First-principles data

Crystal; Symmetry; System; Method; Remark; Result; observed
Pd2ZrGe; P63/mmc; -; r²SCAN; -; bulk modulus 165 GPa; -
cubic barium stannate; Pm-3m; -; r²SCAN+rVV10; -; "density 7.23 g/cm³; energy above competing phases -41 meV/atom; cohesive energy 5.41 eV/atom"; density 7.24 g/cm³
CoGa15Bi8P8; C2; -; r²SCAN+rVV10; -; calculated band gap 0.0 eV; -
BeIn7P8S8Zn8; R3m; -; B3LYP; -; volume 23 Å³ per atom; -
Y5GaSe5; C2/m; -; r²SCAN; -; net moment 0.0 μB per atom; -
Ba2LuTaO6; Fm-3m; -; r²SCAN; no self-trapped carrier was found; electron self-trapping energy 0.00 eV; -
Ga2MoO6; P42/mnm; -; G0W0 with spin-orbit coupling; -; calculated band gap 2.0 eV; -
La2O5Sr2; Cmce; (1 1 0) facet; r²SCAN+rVV10; -; surface energy 1.1 J/m²; -
N2O11Zr7; P1; (1 1 1) facet; r²SCAN; -; surface energy 1.2 J/m²; -
CsCl-type yttrium antimonide; -; -; r²SCAN+rVV10; -; "density 6.45 g/cm³; energy above competing phases 438 meV/atom; cohesive energy 4.54 eV/atom; states at Fermi level 0.52 per eV per atom"; "YSb (Fm-3m): cohesive energy 911 kJ/mol (heats of formation); YSb (cubic, Fm-3m): density 5.97 g/cm³"
Cu3Se2Tl; C2/m; -; r²SCANh; -; energy of formation -0.3 eV per atom; -
NaPrSe2; R-3m; H interstitial (H_i); r²SCAN+rVV10; 4f moments left out; "binding energy of one added H atom -1.67 eV; volume that one added H atom takes up 0.0 Å³; change of the cell's net moment with one H atom added 1 μB"; -